crystal & system & functional & Bader charge of the Al atom [e] & total net charge on the ligands (Bader) [e] & Δz of the Al atom (positive outward) [Å] & shortest Al–surface bond length [Å] & number of surface atoms still bonded to the Al atom \\
\hline
pristine α-Al$_2$O$_3$(0001) & top Al atom (originally bonded to 3 O) carrying 1 SCH3 (the surface has 1 H on its O atoms), lateral cell area of 1.37 nm² & r2SCAN+rVV10 & 2.53 & -0.81 & 0.57 & 1.73 & 3 \\